Calculated properties

| Compound | Symmetry | Case | Theory | Remark | Voronoi spin population of the atom [electrons] |
|---|---|---|---|---|---|
| diamond cubic silicon | Fd-3m, #227 | Re_i center, charge 0, spin 1/2, about D2 symmetry, nucleus: Si with 4 Si at 2.35 to 2.39 Å and 1 Re at 2.72 Å, 2.72 Å from the atom with the most spin, mean of 2 alike, the higher in isotropic coupling's size of 2 such | r2SCAN on HSE06 geometries | sensitive to the k-mesh | 0.005 |